DFT results

Calculations on a (11-20)-oriented HfZr2N surface (R-3m) (slab thickness = 8.0 Å) with DFT-LDA yield a density of states within about 0.2 eV of the Fermi level of 1.154 states/eV per atom.